DFT results

ZrAl2Si [I4/mmm], (100) surface, 3.8 Å film
functional: HSE06
remark: doubtful: it includes the strain energy of another functional's geometry
specific surface energy: 1.8 J/m²

Cd$_2$ZnSSe$_2$ [Cmc2$_1$, orthorhombic], (110) facet, 6.2 Å slab
functional: HSE06
specific surface energy: 0.6 J/m²

Co$_2$NiAl [I$\bar{4}$m2, tetragonal], (100) facet, 3.6 Å slab
functional: HSE06
remark: doubtful: it includes the strain energy of another functional's geometry
specific surface energy: 1.9 J/m²

FrCdP [P4/nmm, tetragonal], (101) facet, 8.0 Å slab
functional: r2SCAN
specific surface energy: 0.4 J/m²

Mg$_3$Y$_3$PtSi$_2$ [P$\bar{6}$2m, hexagonal], (10$\bar{1}$0) facet, 6.2 Å slab
functional: SCAN+rVV10
remark: doubtful: it includes the strain energy of another functional's geometry
specific surface energy: 1.5 J/m²

Sr$_2$Ca$_2$SbBiO [I4mm, tetragonal], (100) facet, 9.5 Å slab
functional: SevenNet-l3i5+D3(BJ) (machine-learned potential)
specific surface energy: 0.8 J/m²

magnesium monosulfide (MgS) [P4$_2$/mnm, tetragonal], (100) facet, 10.2 Å slab
functional: r2SCAN
specific surface energy: 0.5 J/m²

Ag$_3$AuSe$_2$ [R32, rhombohedral], (10$\bar{1}$0) facet, 4.2 Å slab
functional: MS-B86bl
remark: doubtful: it includes the strain energy of another functional's geometry
specific surface energy: 0.1 J/m²

ScTi$_2$Fe$_3$ [P4/mmm, tetragonal], (110) facet, 12.5 Å slab
functional: PBEsol
specific surface energy: 2.5 J/m²

RbLaSe$_2$ [R$\bar{3}$m, rhombohedral], (11$\bar{2}$0) facet, 8.8 Å slab
functional: r2SCAN
specific surface energy: 0.6 J/m²

Tl2Cu2ZrS4 [C2/m], (010) surface, 5.6 Å film
functional: PET-MAD-S 1.6 (machine-learned potential)
specific surface energy: 0.5 J/m²

Ta$_5$NbW$_6$ [Immm, orthorhombic], (001) facet, 6.8 Å slab
functional: PET-MAD-S 1.6 (machine-learned potential)
specific surface energy: 3.1 J/m²

beta-wolfram, (311) facet, 3.6 Å slab
functional: r2SCAN+SOC
remark: doubtful: it includes the strain energy of another functional's geometry
specific surface energy: 3.6 J/m²
lab value: W (bcc, Im-3m): mean surface energy = 2.8 J/m²

V8Co [I4/mmm], (110) surface, 18.5 Å film
functional: GAM
remark: doubtful: it includes the strain energy of another functional's geometry
specific surface energy: 3.3 J/m²

ScPd$_6$Ga$_2$ [C2/m, monoclinic], (110) facet, 7.7 Å slab
functional: vdW-DF-cx
remark: doubtful: it includes the strain energy of another functional's geometry
specific surface energy: 1.7 J/m²

In$_2$Al [Fddd, orthorhombic], (010) facet, 7.2 Å slab
functional: HSE06
remark: doubtful: it includes the strain energy of another functional's geometry
specific surface energy: 0.5 J/m²